{"compound": "tialite (Al2TiO5)", "system": "substitutional Sn on the Ti site (SnTi), 1 in 6", "method": "hybrid DFT (HSE06)", "lattice parameter a [Å]": 3.593, "lattice parameter b [Å]": 9.375, "c-axis lattice parameter [Å]": 9.725, "average bond length at the dopant site (6 nearest neighbors) [Å]": 2.038, "per-atom volume change ΔV/V_0 [%]": 1.355}
{"compound": "Sc2Zn3Si", "space_group": "Fmmm", "system": "neutral missing Si atom (VSi), 36-atom cell", "method": "hybrid DFT (HSE06)", "N(E) within ~0.4 eV of E_F [states/eV per atom]": 0.445}